First-principles data

## orthorhombic InAl$_{3}$As$_{2}$Sb$_{2}$ in Cmm2, substitutional silicon impurity at the arsenic site (Si$_{As}$), with 25% silicon
r2SCAN results
unit-cell parameter a: 8.482 Å
lattice parameter b: 8.536 Å
unit-cell edge length c: 6.039 Å
mean dopant–neighbour distance over the 4 closest atoms: 2.494 Å
change in average atomic volume: -0.038 %

## tetragonal hafnium(IV) oxide in P4$_{2}$/nmc, substitutional bismuth impurity at the hafnium site (Bi$_{Hf}$), 1 in every 16 substituted
HSE06 results
unit-cell parameter a: 3.591 Å
unit-cell edge length c: 5.219 Å
mean dopant–neighbour distance over the 4 closest atoms: 2.157 Å
change in average atomic volume: 1.488 %

## A15 Mo$_{3}$Ge, substitutional nickel impurity at the germanium site (Ni$_{Ge}$), with 25% nickel
r2SCAN results
unit-cell parameter a: 4.916 Å
mean dopant–neighbour distance over the 12 closest atoms: 2.723 Å
change in average atomic volume: -1.005 %

## Ca5Hg3 in Fmmm
r2SCAN results
unit-cell parameter a: 11.43 Å
lattice parameter b: 11.46 Å
unit-cell edge length c: 15.01 Å

## cubic TaCo$_{2}$ in Fd$\bar{3}$m, substitutional lithium impurity at the tantalum site (Li$_{Ta}$), 1 in every 8 substituted
PBEsol results
unit-cell parameter a: 6.617 Å
mean dopant–neighbour distance over the 16 closest atoms: 2.755 Å
change in average atomic volume: -1.209 %

## tetragonal ZrPd$_{6}$Ga in P4/mmm
r2SCAN results
unit-cell parameter a: 3.967 Å
unit-cell edge length c: 7.801 Å

## L12 PtNi$_{3}$
PBEsol results
unit-cell parameter a: 3.601 Å
density ρ: 13.20 g/cc
average nearest-neighbour interatomic distance: 2.546 Å
shortest interatomic distance: 2.546 Å
measured: a = 3.65 Å (L1_2)

## 2H-gallium monoarsenide, substitutional silver impurity at the gallium site (Ag$_{Ga}$), 1 in every 18 substituted
r2SCAN results
unit-cell parameter a: 3.990 Å
unit-cell edge length c: 6.626 Å
mean dopant–neighbour distance over the 4 closest atoms: 2.525 Å
change in average atomic volume: 0.463 %